DFT results

We ran HSE06 on r2SCAN geometries on MgZnO2(Pmc21):Sb_Mg 12.5%, 2.6×10²¹ cm⁻³ (ordered alloy, periodic array of neutral dopants, at the undoped r2SCAN lattice, site symmetry m, no spin-orbit coupling) (remark: not checked against measurements; the host is distorted throughout the cell; another form is close in energy, and other methods may prefer it) and found that its theoretical mean energy of the minority-spin Sb s level in the gap (above the valence band edge) is 1.10 eV, its theoretical bottom of the minority-spin Sb s level in the gap (above the valence band edge) is 1.04 eV, its theoretical top of the minority-spin Sb s level in the gap (above the valence band edge) is 1.15 eV, its filling of the minority-spin Sb s level in the gap is 100 % and its share on Sb of the minority-spin Sb s level in the gap is 29 %.